First-principles data

## Hf₀.₆₉Sr₀.₁₆Si₀.₁₅O₁.₈₄ glass
r²SCAN results
remark: a learned potential made the glass
zero-frequency dielectric constant: 14.8

## Al₀.₄₅Hf₀.₃₈La₀.₁₇O₁.₆₉ glass
r²SCAN results
remark: a learned potential made the glass
zero-frequency dielectric constant: 14.8

## amorphous Al51B28Ca21 oxide
r²SCAN results
remark: a learned potential made the glass
zero-frequency dielectric constant: 8.03

## silicon-hydrogen glass (63 at.% Si and 37 at.% H, 1.832 g/cm3)
r²SCAN results
remark: a learned potential made the glass
zero-frequency dielectric constant: 8.51